First-principles data

Crystal, Space group, Theory, Remark, Formation energy referenced to the C2/m phases of V5S8 and Ta5S8 [meV/atom]
Ta3V2S8, No. 12, r2SCAN, doubtful: the cell and its end members may not have kept one structure, -14.35